Calculated properties

* a-SiO2 slab with 4.1 surface OH per nm², reaction O-[C3H9Si]* + HfCp(NMe2)3 → O-Hf(C5H5)(NMe2)2* + [C3H9Si]NMe2 (HfCp(NMe2)3 = (cyclopentadienyl)tris(dimethylamido)hafnium) at a full inhibitor layer of (dimethylamino)trimethylsilane (bound by SiMe3(NMe2) + H* → SiC3H9* + C2H7N; 2.8 per nm²), less one molecule per cell,, lateral cell area 1.45 nm², under 10 Pa of gas: transition-state theory on HSE06-D3(BJ)//r2SCAN+rVV10 (remark: not checked against measurements; one patch of a glass that a learned potential made; the slab has a lower form; with estimated vibrations) log10 of the surface reaction rate constant relative to the adsorbed state, k in s⁻¹, T = 250 °C -15.4